With B3LYP-D4/C-PCM with no outer waters, we obtain for [CeF4(OH)(H2O)2]- (solvent: water) (singlet complex with a pentagonal-bipyramidal structure) an O–H bond length for the most positively charged H of 0.970 Å, a zero-point energy (ZPE) of 167.7 kJ/mol and a CN of Ce of 7.
Calculations on aqueous [Cu(C9H6NO)(H2O)] (distorted T-shaped, singlet, ligand bound by 1 phenolic O and 1 ring N; ligand, in any protonation state: 8-hydroxyquinolinate) with B3LYP-D4/C-PCM with no outer waters yield an O–H bond length for the most positively charged H of 0.971 Å, a zero-point energy (ZPE) of 403.6 kJ/mol and a CN of Cu of 3.